First-principles data

Formula & Symmetry & Functional & Result \\
\hline
CaRu2GeP & Fmm2 & HSE06 & volume 16.8 Å³ per atom \\
ordered MgSn0.5Si0.5As2 & I-4 & LAK & hole mass (harmonic mean over directions) 0.328 m_e \\
AgCuVSO3 & P1 & PBEsol & density 4.639 g/cm³; mean distance to the nearest neighbour 1.880 Å; lattice constant a 5.050 Å; lattice constant b 5.055 Å; mean distance from the Cu site to its 3 nearest neighbours 1.955 Å \\
WIr2In & P4/mmm & HSE06 & elastic Debye temperature 347.5 K \\